According to rev-vdW-DF2, a neutral vacancy on the Se sublattice (site 6 of 7) in MoSe7TeW3 [P3m1] (periodic cell with 36 atoms) has an average outward movement of the atoms coordinating the defect site of -0.006 Å and a greatest distance moved by any host atom of 0.073 Å. According to PBE, a neutral vacancy on the Si sublattice in ordered Mg2Si0.5Ge0.5 [R-3m] (biaxially strained by +1.6% in the (0001) plane ({111} in cubic notation), cell of 24 atoms) has an average outward movement of the atoms coordinating the defect site of -0.035 Å and a greatest distance moved by any host atom of 0.089 Å. At the PBE level, a neutral Nb vacancy in Nb2C [P-3m1] (27-atom cell) shows an average outward movement of the atoms coordinating the defect site of 0.090 Å and a greatest distance moved by any host atom of 0.090 Å. According to PBE, neutral antisite P on the Ga sublattice (next to 1 As and 3 P) in CuPt-ordered GaP0.5As0.5 [R3m] (periodic cell with 28 atoms) has an average outward movement of the atoms coordinating the defect site of 0.049 Å and a greatest distance moved by any host atom of 0.092 Å. At the PBEsol level, a neutral vacancy on the P sublattice in ordered chalcopyrite P2SnZn (periodic cell with 32 atoms) shows an average outward movement of the atoms coordinating the defect site of 0.048 Å and a greatest distance moved by any host atom of 0.449 Å. According to PBEsol, a neutral vacancy on the P sublattice in AlP (aluminum phosphide) [Imm2] ((110)-oriented, in-plane biaxial strain of -1%, supercell size 32 atoms) has an average outward movement of the atoms coordinating the defect site of -0.232 Å and a greatest distance moved by any host atom of 0.318 Å. At the LDA level, a neutral vacancy on the K sublattice (11-fold site) in K3P (potassium phosphide) [P63/mmc] (periodic cell with 24 atoms) shows an average outward movement of the atoms coordinating the defect site of -0.128 Å and a greatest distance moved by any host atom of 0.431 Å. According to PBE+D3(BJ), neutral antisite Se on the S sublattice (site 1 of 6) in Mo3S6Se2Ta [P3m1] (periodic cell with 36 atoms) has an average outward movement of the atoms coordinating the defect site of 0.044 Å and a greatest distance moved by any host atom of 0.049 Å. According to PBEsol, a neutral vacancy on the Si sublattice (site 3 of 4) in ordered Hf0.5Ti0.5Si2 [Amm2] (periodic cell with 30 atoms) has an average outward movement of the atoms coordinating the defect site of -0.017 Å and a greatest distance moved by any host atom of 0.087 Å. According to PBE+D3(BJ), a neutral vacancy on the Nb sublattice in NbS2Se2W [P3m1] (periodic cell with 24 atoms) has an average outward movement of the atoms coordinating the defect site of 0.020 Å and a greatest distance moved by any host atom of 0.136 Å. At the PBE level, a neutral Te vacancy in ReSTe [I-4m2] (24-atom cell) shows an average outward movement of the atoms coordinating the defect site of 0.050 Å and a greatest distance moved by any host atom of 0.089 Å. According to PBEsol, neutral antisite Sb on the As sublattice in AsIn4P2Sb [Pm] (periodic cell with 32 atoms) has an average outward movement of the atoms coordinating the defect site of 0.127 Å and a greatest distance moved by any host atom of 0.143 Å.